Formula & Space group & Case & Theory & Remark & Result & experiment \\
\hline
LiMgAuSn & F-43m & holes & HSE06 with spin–orbit coupling & - & thermoelectric power (TEP) at 900 K with doping of 1e+18 per cubic centimetre -1 μV/K; thermoelectric power (TEP) at 900 K with doping of 1e+19 per cubic centimetre -1 μV/K; thermoelectric power (TEP) at 900 K with doping of 1e+20 per cubic centimetre -1 μV/K; thermoelectric power (TEP) at 900 K with doping of 1e+21 per cubic centimetre 4 μV/K & - \\
Ag2BaS2Se2Sn & C2 & conduction-band electrons & HSE06 with spin–orbit coupling & - & thermoelectric power (TEP) at 600 K with doping of 1e+18 per cubic centimetre -428 μV/K; thermoelectric power (TEP) at 600 K with doping of 1e+19 per cubic centimetre -236 μV/K; thermoelectric power (TEP) at 600 K with doping of 1e+20 per cubic centimetre -85 μV/K & - \\
Nb2AlC MAX phase & P63/mmc & at 300 K & DFT-r2SCAN & - & third-order anharmonic force in classically sampled thermal configurations as a percent of the harmonic force 12; percentage of the inverse lifetime of heat-carrying phonons due to four-phonon collisions 13; off-diagonal contribution to lattice thermal conductivity in percent 0.00 & - \\
K6SnBr8 & R-3 & - & r2SCAN+rVV10 & - & ω_max 168 cm-1; zone-center wavenumber νLO of the highest longitudinal mode 168 cm-1; mean phonon frequency 90 cm-1; Debye temperature from the mean lattice vibrational frequency 172 K; maximum phonon gap width Δω_max 0 cm-1; zero-point vibrational energy (ZPVE) 16.7 meV per atom & - \\
CaCu3Ga2O12Sb2 & Pn-3 & - & r2SCAN and HSE06 & - & ωLO,max 742 cm-1 & - \\
γ-GeSe4Sr2 & - & - & DFT-r2SCAN & - & NLO coefficient d_powder 20.3 pm/V; maximum second-order NLO coefficient d for co-polarized fundamental and SH waves 31.2 pm/V; nonlinear optical Miller delta δM 0.218 pm/V & - \\
CdInSbTe & R3m & - & r2SCAN+rVV10 & - & rms displacement of Te along c at 298 K 0.125 angstrom; square root of the mean-square displacement (MSD) of Te along an axis normal to c at 298 K 0.134 angstrom & - \\
Ca3Cr2O12Ti3 & Ia-3d & at 300 K & r2SCAN+U & - & κL 5.1 W/(m·K); lattice contribution to thermal conductivity in the isotopically pure limit 5.4 W/(m·K); phonon thermal conductivity for a grain size of 100 nm 3.6 W/(m·K); lattice thermal diffusivity 2.0 mm²/s; constant-volume heat capacity 2.57 MJ/(m³ K); Cv-weighted anharmonic phonon linewidth as % of frequency 1.6 & - \\
NdVO4 & I41/amd & at 300 K & DFT-r2SCAN & - & third-order anharmonic force in classically sampled thermal configurations as a percent of the harmonic force 14; percentage of the inverse lifetime of heat-carrying phonons due to four-phonon collisions 7; off-diagonal contribution to lattice thermal conductivity in percent 3 & - \\
BaGa2Te4 & Cccm & - & r2SCAN+rVV10 & - & vibrational free energy F_vib at T = 50 K 19 meV per atom; vibrational free energy F_vib at T = 100 K 12 meV per atom; vibrational free energy F_vib at T = 200 K -17 meV per atom; vibrational free energy F_vib at T = 298 K -58 meV per atom; vibrational free energy F_vib at T = 600 K -228 meV per atom; vibrational free energy F_vib at T = 1000 K -512 meV per atom & - \\
RbCdBr3 & Pnma & at 300 K & r2SCAN+rVV10 & - & κL 0.67 W/(m·K); lattice contribution to thermal conductivity in the isotopically pure limit 0.67 W/(m·K); phonon thermal conductivity for a grain size of 100 nm 0.59 W/(m·K); lattice thermal diffusivity 0.50 mm²/s; constant-volume heat capacity 1.32 MJ/(m³ K); Cv-weighted anharmonic phonon linewidth as % of frequency 5.6 & - \\
AlO6RuSr2 & Fm-3m & at 300 K & DFT-r2SCAN & - & median MFP of heat-carrying phonons 7.1 nm; median phonon group velocity (heat-carrying modes) 3.6 km/s; median lifetime of heat-carrying phonons 2.6 ps & - \\
Na6(PO4)2·H2O & C2/c & - & DFT-r2SCAN & - & high-frequency dielectric constant 2.30; ionic part of the relative permittivity 5.27; RI 1.52; birefringence 0.028; optical reflectivity at photon energies below Eg 0.042; electronic polarizability αe 15.3 Å³ per formula unit & Na6(PO4)2(H2O)1 (phase not stated): refractive index = 1.499 (at 589 nm, in the basal plane) \\
RuSSe & P213 & at 600 K & DFT-r2SCAN & - & third-order anharmonic force in classically sampled thermal configurations as a percent of the harmonic force 14; percentage of the inverse lifetime of heat-carrying phonons due to four-phonon collisions 3; off-diagonal contribution to lattice thermal conductivity in percent 2 & - \\
MgMn3O12Y4 & P-1 & - & r2SCAN+U and HSE06 & - & ωLO,max 718 cm-1 & - \\
CaO8V4 & Cm & - & r2SCAN+U and HSE06 & - & high-frequency dielectric constant 6.44; ionic part of the relative permittivity 14.8; RI 2.54; birefringence 0.398; optical reflectivity at photon energies below Eg 0.189; electronic polarizability αe 22.4 Å³ per formula unit & - \\
FeNb2PdSn2 & I-42d & - & DFT-r2SCAN & - & ωLO,max 308 cm-1 & - \\
Bi4O11V2 & Cm & - & DFT-r2SCAN & signs depend on the cell's orientation & piezoelectric constant e31 0.70 C m⁻²; piezoelectric constant e32 1.00 C m⁻²; piezoelectric constant e33 2.24 C m⁻²; piezoelectric constant e35 -0.68 C m⁻² & - \\
FO12P3Sr5 & P63/m & conduction-band electrons & r2SCAN with spin–orbit coupling & - & thermoelectric power (TEP) at 300 K with doping of 1e+18 per cubic centimetre -402 μV/K; thermoelectric power (TEP) at 300 K with doping of 1e+19 per cubic centimetre -211 μV/K; thermoelectric power (TEP) at 300 K with doping of 1e+20 per cubic centimetre -66 μV/K & - \\
Hg(ClO3)(OH) & Pbcm & - & r2SCAN and r2SCAN+rVV10 & - & ωLO,max 3367 cm-1 & - \\
MoRu3 & P-6m2 & - & DFT-r2SCAN & - & ωp 7.1 eV; rms Fermi velocity 0.53 ×10⁶ m/s; N_↑(EF) + N_↓(EF) 0.96 per eV per atom; EPC constant λ 0.82; transport electron-phonon coupling constant 0.81; median phonon energy weighted by α_tr²F(ω)/ω 20 meV & - \\
S2Sc2Se & Immm & at 300 K & DFT-r2SCAN & - & grain-interior phonon thermal conductivity parallel to a at 100 nm grain size 7.5 W/(m·K); κL along b in a single 100 nm grain 6.2 W/(m·K); lattice thermal conductivity along the c axis within a single 100 nm grain 3.6 W/(m·K) & - \\
MgO6V2 & C2/c & at 600 K & DFT-r2SCAN & - & a-axis phonon thermal conductivity κph 1.8 W/(m·K); LTC along the b-axis 1.7 W/(m·K); κL,c 2.7 W/(m·K) & - \\
PrBi2O4Cl & P4/mmm & at 300 K & DFT-r2SCAN & - & median MFP of heat-carrying phonons 23 nm; median phonon group velocity (heat-carrying modes) 2.2 km/s; median lifetime of heat-carrying phonons 11 ps & - \\